First-principles data

formula & space group & case & method & remark & result \\
\hline
KBiTi$_{2}$O$_{6}$ & P4/mmm, tetragonal & in the unit cell of KBiHf$_{2}$O$_{6}$ & r2SCAN meta-GGA & doubtful & hole mass (harmonic mean over directions) 1.687 m_e \\
Te6O11Br2 & Cmcm & +4.5% shear strain between [001] and [010] & DFT (PBE) & - & hole mass (harmonic mean over directions) 1.279 m_e; energy relative to the unstrained cell 1.791 meV/atom; shear stress 0.706 GPa \\
CuBiAsCl & P3m1, trigonal & - & DFT-LDA & - & hole mass (harmonic mean over directions) 0.779 m_e \\
HfSn$_{3}$Se$_{6}$S$_{2}$ & - & isolated sheet & r2SCAN meta-GGA & - & hole mass (harmonic mean over directions) 0.520 m_e \\